- P_Si at the coincidence-site-lattice interface between Si-terminated CoSi2(111) and N-terminated wurtzite AlN(000-1), one solute atom per 1.10 nm², matched at 9:13 surface cells, rotated by 13.9°, AlN strained by 0.7% and 0.7%: r²SCAN (remark: not checked against measurements; an idealized interface, with no sites tried inside the AlN; the conductor would break within itself first) free-surface segregation energy from a substitutional site in bulk CoSi2 (negative if bound) (solute on the CoSi2 fracture surface) -0.91 eV
- reconstructed amorphous SiO2 with F, one impact of a neutral 25 eV Ar atom, incident along the normal, aimed at a point 0.1 Å from the highest Si atom, on a line that passes 0.89 Å from F 0.8 Å above the top and 0.10 Å from Si 0.4 Å below the top, slab at 0 K, depths below the host's highest atom, negative above it: r2SCAN molecular dynamics (remark: one trajectory, not a mean; a learned potential made the glass) kinetic energy of the slab (at 42.8 fs) 11.90 eV, kinetic energy of the slab (at 62.5 fs) 10.17 eV, kinetic energy of the slab (at 80.1 fs) 10.01 eV, kinetic energy of the slab (at 97.7 fs) 9.64 eV, kinetic energy of the slab (at 140.2 fs) 6.65 eV, kinetic energy of the slab (at 181.2 fs) 8.01 eV
- interstitial C near the interface of Al2O3 on 4H-SiC(0001), 0.5 Å into the amorphous Al2O3 from interface 2, the C face, (000-1), of 4H-SiC against Al2O3, bonded to 1 C + 3 Si at charge +2, bonded to 2 Al + 1 C + 1 Si at charge -4, Fermi level at the VBM of 4H-SiC, against graphite: HSE (remark: one site in one model; includes a wider rearrangement of the stack; involves a charge that breaks a bond of the interface's own; not converged with the cell's size; not checked against measurements) formation energy (charge -1) 3.91 eV, formation energy (charge -2) 4.84 eV, formation energy (charge -3) 7.71 eV
- initially bare TaN(100) in its cubic phase, after Cl-for-N substitution of 5.2 N per nm² at 3 Cl per N, reaction N(surface) + 3/2 Cl2(g) → 3 Cl(surface) + 1/2 N2(g), 0.77 nm² cell: rev-vdW-DF2//r2SCAN+rVV10 (remark: not checked against measurements; a rebuilt layer, which a real surface needn't reach; r2SCAN+rVV10's magnetism here may be an artefact; the slab may be too thin; the starting surface has a lower form) mean reaction energy (from zero up to this coverage) -4.61 eV
- Ti adatom at a close-packed Nb(110) step: r2SCAN+rVV10 (remark: this method missed its lab check on barriers; functionals disagree on its spin; the slab's magnetism may be an artefact) hopping barrier on the upper terrace 0.115 eV, hopping barrier along the step's foot 0.239 eV, barrier for descending the step by a hop, from its upper edge 1.159 eV, Ehrlich-Schwoebel barrier by a hop (descent saddle less terrace saddle) 1.048 eV, barrier for descending the step by exchange, from its upper edge 0.546 eV, Ehrlich-Schwoebel barrier by exchange (descent saddle less terrace saddle) 0.436 eV
- reaction Si3H8* → SiH3SiH2* + SiH3* on Si-terminated tetragonal WSi2(112) precovered with 8.0 Cl per nm², 1.24 nm² cell: r2SCAN+rVV10//rev-vdW-DF2 (remark: the same calculation in rev-vdW-DF2 missed its lab check on clean surfaces' barriers; the surface itself rearranges; the layer rearranges into a lower form than its reference; the layer has a lower arrangement that the search missed; counts from the reactant's rearranged layer; the top may be too high, as its layer is in a higher form than the reactant's; may include a further rebuilding of the surface) activation barrier from the adsorbed reactant 2.11 eV
- oxygen vacancy near the a-HfO2/a-SiO2 interface (model 2), 1.2 Å into the amorphous SiO2 from interface 1, total charge 0, reaction: Si-Si + H2 → Si-H + H-Si: r2SCAN+rVV10 (remark: one path at one site in one model; an end point may not be fully relaxed; may include a change elsewhere in the stack; not checked against measurements) forward barrier 2.42 eV
- HF-promoted aqueous hydrolysis of SiH3-F at the Si-F bond, 3 further explicit waters, etchant at 1 mol/L, associative path: ωB97M-V/C-PCM//B3LYP-D4 (remark: this method missed its lab check) Gibbs energy of the product complex relative to the separated reactants (25 °C) 47.9 kJ/mol
- germanium (100) surface (2×1) whose dimers each carry one hydrogen atom and one OH group, with all the groups on the same side of the row, C atom (in C2H5Zn; bonded to 2 H, C and Zn) of the adsorbed product of the step O-H* + ZnEt2 → O-ZnEt* + C2H6, coverage 0.78 per nm²: r2SCAN ΔSCF on r2SCAN+rVV10 geometries (remark: its lab check passed, but had no case like this; the product may have lower forms) core-level C 1s binding energy (from the vacuum level of the adsorbate-free surface, calibrated to one measured line) 288.42 eV
- hydrogenated amorphous carbon (a-C:H) with 36% H (modelled as C96H54), reaction C-C + HBr → C-Br + H-C of one molecule with one C-C bond, at one 1.55 Å bond picked for a low product, with the attacked C bonded to 1 H and 2 C, and the leaving C to 1 H and 3 C at angles of 103°, 114° and 117° to the bond: PBE0-D3(BJ) on r2SCAN+rVV10 geometries (remark: the glass is a bond-switching model; the molecule splits at another bond first) calculated gap of the cell at Γ (in the product) 3.45 eV
- amorphous GaZnO_x (Ga/Zn = 1/2), Ga atom (bonded to 3 O; to 4 O without the defect; 2.06 Å from the defect) at an O vacancy (charge 0; the missing O was bonded to 3 Ga and 1 Zn; nearest metals Ga at 1.6 Å, Ga at 1.7 Å, Ga at 2.1 Å, Zn at 2.4 Å and Ga at 3.1 Å): r²SCAN (remark: not checked against measurements; a learned potential made the glass; with the core hole its sign may differ) initial-state Ga 1s binding-energy shift (relative to its element's mean in the defect-free film) 0.78 eV, initial-state Ga 1s binding-energy shift (relative to the same atom without the defect) 0.55 eV
- adsorbed C2H2 on the mixed Ru/Si-terminated (110) surface of CsCl-type RuSi with a precoverage of 14.4 Si atoms per nm², 0.97 nm² cell: optB88-vdW//rev-vdW-DF2 (remark: the same calculation in rev-vdW-DF2 missed its lab check on clean surfaces; the surface itself rearranges; an adsorbed state may be short-lived) adsorption energy (negative if bound) -2.47 eV, change in adsorption energy from the clean surface (positive if weaker) -0.70 eV
- ordered Hf0.5Zr0.5O2 in Pc, no. 7, complex formed by zirconium-site lanthanum and oxygen-site fluorine, polar orthorhombic phase, Hf and Zr in alternate (001) planes, charge +1, spin 1/2, on the O site with 2 Hf and 1 Zr at a mean 2.11 Å, about C1 symmetry, nucleus: Zr with 7 O at 2.02 to 2.29 Å, 2.12 Å from the atom with the most spin: HSE (remark: a lower, rearranged state exists) quadrupole coupling eQVzz/h of ⁹¹Zr 41.3 MHz, field-gradient asymmetry η 0.68, net spin on the atom (in its Voronoi cell) -0.013 electrons, net s spin on the atom (in its PAW sphere) -0.003 electrons, net d spin on the atom (in its PAW sphere) -0.010 electrons
- Ga on Nb's site in amorphous NbN, mean over sites: RPBE on r2SCAN geometries (remark: not checked against measurements; a learned potential made the glass; some hops end in hardly any well; only 2 sites gave a value; sites were chosen for an easy hop of the host's atom) barrier to hop into a neighbouring Nb vacancy 0.30 eV
- pristine anatase TiO2(001), etch step *TiF3 + HF(g) → *TiF3-F + H (on 1 OH) (HF splitting its H-F bond; once the site has reacted with 3 HF), 1.28 nm² cell: transition-state theory on r2SCAN+rVV10 (remark: not checked against measurements; the surface is metastable, as it has a lower form) log10 of the rate of crossing the barrier in s⁻¹ (from the gas at 1 Torr, per free site, 600 °C) 4.9, log10 of the rate constant of crossing the barrier in s⁻¹ (from the adsorbed state, 25 °C) 8.9, log10 of the rate constant of crossing the barrier in s⁻¹ (from the adsorbed state, 250 °C) 10.5, log10 of the rate constant of crossing the barrier in s⁻¹ (from the adsorbed state, 600 °C) 11.3
- wurtzite AlN co-doped with B (8.33% of cation sites) and Y (8.33% of cation sites), stress-free, one quasi-random Al40B4Y4N48 cell, lowest unconstrained path found for polarization reversal in 48 formula units: r2SCAN+rVV10 volume per cation site (at the transition state) 21.38 Å³, c/a ratio (at the transition state) 1.601, calculated band gap (at the transition state) 3.3 eV
- interstitial H near the Si3N4/Si(111) interface, 0.9 Å into the amorphous Si3N4 from interface 1, bonded to 1 N at charge +1, bonded to 1 N at charge -1: HISS (remark: one site in one model; one charge is only metastable; the H stays a proton, with its electrons on the stack's own atoms; the same calculation in HSE06 missed its lab check) transition level above valence band of Si (+1/0) 2.16 eV, transition level above valence band of Si (+1/-1) 1.71 eV
- reaction Rh(MeCp)(chd)* → Rh(MeCp)* + chd* on Rh(111) precovered with 10.2 H per nm², 1.57 nm² cell, chd: 1,3-cyclohexadiene: optB88-vdW//rev-vdW-DF2 (remark: the same calculation in rev-vdW-DF2 missed its lab check on clean surfaces' barriers; the saddle is mainly another motion than the bond's breaking) activation barrier from the adsorbed reactant 1.33 eV
- reaction SiO* → O* + Si* on Si-terminated Mo3Si(110) precovered with 11.8 O per nm², 1.35 nm² cell: rev-vdW-DF2 (remark: this method missed its lab check on clean surfaces' barriers; the layer has a lower arrangement that the search missed; the barrier may be too high, as the path starts above the reactants' lowest state; the saddle has no imaginary mode on a rigid slab; the surface itself rearranges; the layer rearranges into a higher form than its reference, and a lower one may exist; any barrier to entering the layer is left out) energy of the transition state relative to the gas-phase reactant -0.91 eV
- SiH2I2* → SiH2I* + I* on tetragonal MoSi2(112), Si-terminated, 2.4 (CH3)3CN nm⁻² precoverage, 1.65 nm² cell: optB88-vdW//rev-vdW-DF2 (remark: the same calculation in rev-vdW-DF2 missed its lab check on clean surfaces' barriers; any barrier to entering the layer is left out) energy of the transition state relative to the gas-phase reactant -0.05 eV
- non-crystalline HfO2 layer over a non-crystalline Al2O3 underlayer, Hf atom (bonded to 6 O at 1.99 to 2.22 Å; 2.4 Å from the defect's centre; 1.7 Å into the amorphous HfO2 from the interface) at an O vacancy (charge +2; 0.1 Å into the amorphous Al2O3 from the interface) in a stack: PBEsol ΔSCF on HSE06 geometries (remark: atoms' shifts narrowly missed their lab check; one small model of the interface; includes a wider rearrangement of the stack; atoms move off their sites; a lower structure may be missing; the frozen core made Hf's shifts 21% too large in test molecules) core-level Hf 4f binding-energy shift (relative to the mean line inside the amorphous HfO2 without the defect) 0.46 eV, initial-state part of the Hf 4f shift (relative to the mean line inside the amorphous HfO2 without the defect) 0.39 eV, final-state (screening) part of the Hf 4f shift (relative to the mean line inside the amorphous HfO2 without the defect) 0.07 eV
- Ir in Fm-3m, no. 225, H-N interstitial pair, 108-site supercell: PBEsol on rescaled r2SCAN geometries (remark: not checked against measurements) binding energy (of the most stable configuration found, positive if they attract) 0.021 eV
- amorphous InGaZnO4 of low density (4.75 g/cm³), O atom (neighbours Ga at 1.96 Å (which has 4 O), In at 2.19 Å (5 O), In at 2.21 Å (5 O), In at 2.25 Å (5 O); 2.71 Å from the defect) at an O vacancy (charge +2; the missing O was bonded to 2 In, 1 Ga and 1 Zn; nearest metals Ga at 2.1 Å, In at 2.2 Å, In at 2.7 Å, Zn at 2.9 Å and Ga at 3.1 Å), 1 eV broadening, energy scale calibrated to ZnO's measured peak: LAK with a full core hole on r2SCAN geometries (remark: such values missed their lab check; a learned potential made the glass; includes a lasting rearrangement of the glass) onset of the O K-edge absorption (where the cross-section reaches 0.25 Mb) 531.97 eV, centroid of the O K-edge absorption (over 528 to 548 eV) 538.48 eV, peak energy of the O K-edge absorption (1st of 3 peaks) 533.2 eV, peak energy of the O K-edge absorption (2nd of 3 peaks) 536.1 eV, peak energy of the O K-edge absorption (3rd of 3 peaks) 544.8 eV
- amorphous InZnO_x (In/Zn = 2/1), In atom (bonded to 6 O; to 5 O without the defect; 3.87 Å from the defect) at interstitial H (charge -1; as H on metal; nearest metals In at 1.9 Å, In at 1.9 Å, In at 2.5 Å, In at 3.1 Å and In at 3.4 Å): LAK on r2SCAN geometries (remark: such values missed their lab check, which had only other elements; a learned potential made the glass; the structure isn't a minimum in HSE06; usually not the lowest form at this charge; includes a lasting rearrangement of the glass) quadrupole coupling C_Q of ¹¹⁵In 229 MHz